| Compound | Space group | System | Theory | Result |
|---|---|---|---|---|
| Zn4GeSiO8 | I-4 | +1% uniaxial strain along [110] | r2SCAN | E_strain 0.424 meV/atom; σ_uniaxial (tensile > 0) 1.171 GPa |
| orthorhombic AgNa4Cl5 | No. 71 | -1.5% (001) biaxial strain | PBEsol | E_strain 1.896 meV/atom; average in-plane stress (σ_xx + σ_yy)/2 (tensile > 0) -0.802 GPa |
| zinc-blende AlAs | - | +1.5% (001) biaxial strain | PBE+D3(BJ) | E_strain 3.349 meV/atom; average in-plane stress (σ_xx + σ_yy)/2 (tensile > 0) 1.551 GPa |
| rhombohedral ZnGeN2 | No. 160 | +1.5% shear, axes [11-20] and [1-100] | SevenNet-l3i5 (machine-learned potential) | E_strain 0.656 meV/atom; shear stress 1.176 GPa |